Calculated properties

According to r2SCAN+rVV10 on rev-vdW-DF2 geometries, an ordered monolayer of the sulfonic acid C8H18O3S (R-SO3H → RSO3* + H*, R = octyl, H* on a surface anion) on adsorbate-free MgO(100) (remark: this kind of calculation missed its lab check) has a grafting density giving the lowest per-molecule energy (of 3.25, 3.79 and 4.55) of 3.25 molecules/nm². At the rev-vdW-DF2 level, an ordered monolayer of the carboxylic acid C13H26O2 (R-COOH → RCOO* + H*, R = dodecyl, H* on a surface anion) on bare GaN(10-10) (remark: this kind of calculation missed its lab check) shows a grafting density giving the lowest per-molecule energy (of 2.43, 3.04 and 4.06) of 3.04 molecules/nm². At the rev-vdW-DF2 level, an ordered monolayer of the carboxylic acid C9H18O2 (R-COOH → RCOO* + ½ H2, R = octyl) on unpassivated (001) face of β-Mo2N (remark: this kind of calculation missed its lab check; r2SCAN+rVV10's magnetism here may be an artefact) shows a most favorable packing density by energy per molecule (3.69 or 5.54) of 5.54 molecules/nm². According to BEEF-vdW on rev-vdW-DF2 geometries, an ordered monolayer of the phosphonic acid C12H24F3O3P (R-PO(OH)2 → RPO3H* + H*, R = 12,12,12-trifluorododecyl, H* on a surface anion) on bare monoclinic ZrO2(-111) (remark: this kind of calculation missed its lab check; at one density or more, a proton has passed between the heads, so the equation gives their average form; at one density or more, protons moved, so the layer isn't quite the equation's product) has a most favorable packing density by energy per molecule (2.25 or 4.51) of 2.25 molecules/nm². According to optB88-vdW on rev-vdW-DF2 geometries, an ordered monolayer of the thiol C6H6S (R-SH → RS* + H*, R = phenyl, H* on a surface anion) on adsorbate-free AlN(10-10) (remark: this kind of calculation missed its lab check) has a grafting density giving the lowest per-molecule energy (of 2.59, 3.24 and 4.32) of 2.59 molecules/nm². According to BEEF-vdW on rev-vdW-DF2 geometries, an ordered monolayer of the thiol C12H23F3S (R-SH → RS* + ½ H2, R = 12,12,12-trifluorododecyl) on adsorbate-free RuAl(110) (remark: this kind of calculation missed its lab check; r2SCAN+rVV10's magnetism here may be an artefact) has a most favorable packing density by energy per molecule (3.19 or 3.99) of 3.99 molecules/nm². At the BEEF-vdW on rev-vdW-DF2 geometries level, an ordered monolayer of the carboxylic acid C13H26O2 (R-COOH → RCOO* + ½ H2, R = dodecyl) on bare WC(0001), ending in W (remark: this kind of calculation missed its lab check; at one density or more, a carboxylate has bent over, and binds through its carbon too) shows a grafting density giving the lowest per-molecule energy (of 3.9, 4.55 and 5.47) of 3.90 molecules/nm². At the optB88-vdW on rev-vdW-DF2 geometries level, an ordered monolayer of the thiol C7H8S (R-SH → RS* + H*, R = benzyl, H* on a surface anion) on clean rutile TiO2(110) (remark: this kind of calculation missed its lab check; sensitive to the slab's thickness; at one density or more, not every molecule is bonded to the surface; at one density or more, protons moved, so the layer isn't quite the equation's product) shows a grafting density giving the lowest per-molecule energy (of 2.61, 3.49 and 5.23) of 3.49 molecules/nm². At the r2SCAN+rVV10 on rev-vdW-DF2 geometries level, an ordered monolayer of the alcohol C12H26O (R-OH → RO* + H*, R = dodecyl, H* on a surface anion) on clean wz-ZnO(10-10) surface (remark: this kind of calculation missed its lab check; at one density or more, protons moved, so the layer isn't quite the equation's product) shows a grafting density giving the lowest per-molecule energy (of 2.98, 3.98 and 4.47) of 2.98 molecules/nm². According to BEEF-vdW on rev-vdW-DF2 geometries, an ordered monolayer of the carboxylic acid C9H18O2 (R-COOH → RCOO* + ½ H2, R = octyl) on bare Rh(111) surface (remark: this kind of calculation missed its lab check) has a grafting density giving the lowest per-molecule energy (of 4.02, 4.6 and 5.36) of 5.36 molecules/nm². At the BEEF-vdW on rev-vdW-DF2 geometries level, an ordered monolayer of the carboxylic acid C9H18O2 (R-COOH → RCOO* + H*, R = octyl, H* on a surface anion) on bare tetragonal SrTiO3(001), SrO-ended (remark: this kind of calculation missed its lab check) shows a most favorable packing density by energy per molecule (3.3 or 4.95) of 3.30 molecules/nm². At the BEEF-vdW on rev-vdW-DF2 geometries level, an ordered monolayer of the alkyne C14H26 (R-C≡CH → RCC* + ½ H2, R = dodecyl) on bare Al(111) surface (remark: this kind of calculation missed its lab check) shows a grafting density giving the lowest per-molecule energy (of 3.63, 4.15 and 4.84) of 3.63 molecules/nm². According to r2SCAN+rVV10 on rev-vdW-DF2 geometries, an ordered monolayer of the amine C12H27N (R-NH2 → RNH2*, R = dodecyl) on bare hexagonal La2O3(0001) (remark: this kind of calculation missed its lab check) has a grafting density giving the lowest per-molecule energy (of 2.99, 3.74 and 4.99) of 3.74 molecules/nm². At the BEEF-vdW on rev-vdW-DF2 geometries level, an ordered monolayer of the phosphonic acid C18H39O3P (R-PO(OH)2 → RPO3H* + H*, R = octadecyl, H* on a surface anion) on bare α-Al2O3(1-102) (remark: this kind of calculation missed its lab check; at one density or more, protons moved, so the layer isn't quite the equation's product) shows a most favorable packing density by energy per molecule (2.74 or 4.11) of 2.74 molecules/nm². At the BEEF-vdW on rev-vdW-DF2 geometries level, an ordered monolayer of the amine C12H27N (R-NH2 → RNH2*, R = dodecyl) on bare Au(111) surface (remark: this kind of calculation missed its lab check; without the herringbone reconstruction; at one density or more, not every molecule is bonded to the surface) shows a grafting density giving the lowest per-molecule energy (of 3.92, 4.58 and 5.49) of 5.49 molecules/nm². At the optB88-vdW on rev-vdW-DF2 geometries level, an ordered monolayer of the carboxylic acid C7H5F9O2 (R-COOH → RCOO* + ½ H2, R = 1H,1H,2H,2H-perfluorohexyl) on bare Ir(111) surface (remark: this kind of calculation missed its lab check) shows a grafting density giving the lowest per-molecule energy (of 2.24, 2.62 and 3.14) of 3.14 molecules/nm². At the optB88-vdW on rev-vdW-DF2 geometries level, an ordered monolayer of the sulfonic acid C6H6O3S (R-SO3H → RSO3* + ½ H2, R = phenyl) on bare Mo(110) surface (remark: this kind of calculation missed its lab check) shows a grafting density giving the lowest per-molecule energy (of 3.58, 4.09 and 4.77) of 4.77 molecules/nm². At the rev-vdW-DF2 level, an ordered monolayer of the alcohol C10H5F17O (R-OH → RO* + H*, R = 1H,1H,2H,2H-perfluorodecyl, H* on a surface anion) on clean rutile SnO2(110) (remark: this kind of calculation missed its lab check; sensitive to the slab's thickness) shows a grafting density giving the lowest per-molecule energy (of 1.86, 2.33 and 3.11) of 1.86 molecules/nm². According to r2SCAN+rVV10 on rev-vdW-DF2 geometries, an ordered monolayer of the phosphonic acid C2H7O3P (R-PO(OH)2 → RPO3H* + ½ H2, R = ethyl) on adsorbate-free NiAl(110) (remark: this kind of calculation missed its lab check) has a most favorable packing density by energy per molecule (3.46 or 4.33) of 4.33 molecules/nm². According to rev-vdW-DF2, an ordered monolayer of the sulfonic acid C10H5F17O3S (R-SO3H → RSO3* + ½ H2, R = 1H,1H,2H,2H-perfluorodecyl) on bare Pt(111) surface (remark: this kind of calculation missed its lab check; at one density or more, includes a rearrangement of the surface) has a grafting density giving the lowest per-molecule energy (of 2.5, 3 and 3.75) of 3.75 molecules/nm². At the rev-vdW-DF2 level, an ordered monolayer of the alkene C10H20 (Si-H* + R-CH=CH2 → Si-CH2CH2R*, R = octyl) on Si(110), with one H on each top Si atom (remark: this kind of calculation missed its lab check) shows a most favorable packing density by energy per molecule (3.19 or 4.79) of 3.19 molecules/nm². At the r2SCAN+rVV10 on rev-vdW-DF2 geometries level, an ordered monolayer of the amine C4H11N (R-NH2 → RNH2*, R = butyl) on bare θ-TaN(0001), ending in Ta (remark: this kind of calculation missed its lab check) shows a grafting density giving the lowest per-molecule energy (of 3.84, 4.48 and 5.38) of 3.84 molecules/nm². At the BEEF-vdW on rev-vdW-DF2 geometries level, an ordered monolayer of the carboxylic acid C5H10O2 (R-COOH → RCOO* + ½ H2, R = butyl) on bare Ru(10-10) surface (remark: this kind of calculation missed its lab check) shows a most favorable packing density by energy per molecule (3.49 or 4.36) of 4.36 molecules/nm². At the optB88-vdW on rev-vdW-DF2 geometries level, an ordered monolayer of the phosphonic acid C4H11O3P (R-PO(OH)2 → RPO3H* + ½ H2, R = butyl) on bare Nb(110) surface (remark: this kind of calculation missed its lab check) shows a grafting density giving the lowest per-molecule energy (of 3.72, 4.34 and 5.21) of 3.72 molecules/nm². According to optB88-vdW on rev-vdW-DF2 geometries, an ordered monolayer of the thiol C18H38S (R-SH → RS* + H*, R = octadecyl, H* on a surface anion) on bare RuO2(110) (remark: this kind of calculation missed its lab check; r2SCAN+rVV10's magnetism here may be an artefact; at one density or more, without spin, though the layer may be magnetic) has a grafting density giving the lowest per-molecule energy (of 2.55, 3.4 and 5.1) of 2.55 molecules/nm². At the r2SCAN+rVV10 on rev-vdW-DF2 geometries level, an ordered monolayer of the amine C6H7N (R-NH2 → RNH2*, R = phenyl) on bare Pd(111) surface (remark: this kind of calculation missed its lab check; r2SCAN+rVV10's magnetism here may be an artefact; at one density or more, not every molecule is bonded to the surface; at one density or more, without spin, though the layer may be magnetic) shows a grafting density giving the lowest per-molecule energy (of 3.81, 4.36 and 5.09) of 3.81 molecules/nm². At the BEEF-vdW on rev-vdW-DF2 geometries level, an ordered monolayer of the amine C8H19N (R-NH2 → RNH2*, R = octyl) on bare Re(0001) surface (remark: this kind of calculation missed its lab check) shows a grafting density giving the lowest per-molecule energy (of 3.81, 4.36 and 5.08) of 3.81 molecules/nm². At the r2SCAN+rVV10 on rev-vdW-DF2 geometries level, an ordered monolayer of the amine C10H6F17N (R-NH2 → RNH2*, R = 1H,1H,2H,2H-perfluorodecyl) on bare Ag(111) (remark: this kind of calculation missed its lab check) shows a grafting density giving the lowest per-molecule energy (of 2.32, 2.78 and 3.47) of 2.78 molecules/nm². At the BEEF-vdW on rev-vdW-DF2 geometries level, an ordered monolayer of the sulfonic acid C10H5F17O3S (R-SO3H → RSO3* + H*, R = 1H,1H,2H,2H-perfluorodecyl, H* on a surface anion) on bare rutile GeO2(110) (remark: this kind of calculation missed its lab check; sensitive to the slab's thickness) shows a grafting density giving the lowest per-molecule energy (of 2.24, 2.8 and 3.74) of 2.80 molecules/nm². According to r2SCAN+rVV10 on rev-vdW-DF2 geometries, an ordered monolayer of the carboxylic acid C7H6O2 (R-COOH → RCOO* + ½ H2, R = phenyl) on bare W(110) (remark: this kind of calculation missed its lab check; at one density or more, a carboxylate has bent over, and binds through its carbon too; at one density or more, a ring has leant over, and binds through its carbons) has a grafting density giving the lowest per-molecule energy (of 3.54, 4.04 and 4.72) of 4.04 molecules/nm². According to BEEF-vdW on rev-vdW-DF2 geometries, an ordered monolayer of the carboxylic acid C11H5F17O2 (R-COOH → RCOO* + ½ H2, R = 1H,1H,2H,2H-perfluorodecyl) on bare Ni(111) surface (remark: this kind of calculation missed its lab check) has a grafting density giving the lowest per-molecule energy (of 2.4, 2.75 and 3.21) of 3.21 molecules/nm².